Calculations on an O vacancy with 2 N in place of 2 O beside it near the interface of amorphous HfO2 on amorphous In2O3 (2.0 Å into the amorphous HfO2 from interface 1) with TASK (remark: one site in one model; a nearby site is lower; a lower state of another sort isn't counted; includes a wider rearrangement of the stack; an unsure charge correction; the same calculation in HSE06 missed its lab check) yield a (+4/+3) charge transition level above the VBM of amorphous In$_{2}$O$_{3}$ of 0.34 eV.